First-principles data

r2SCAN run on In2Pt9Zr (space group #123) finished: imaginary part of the interband dielectric function at 0.5 eV = 31, imaginary part of the interband dielectric function at 0.75 eV = 40, imaginary part of the interband dielectric function at 1 eV = 36, imaginary part of the interband dielectric function at 1.25 eV = 24, imaginary part of the interband dielectric function at 1.5 eV = 27, imaginary part of the interband dielectric function at 2 eV = 41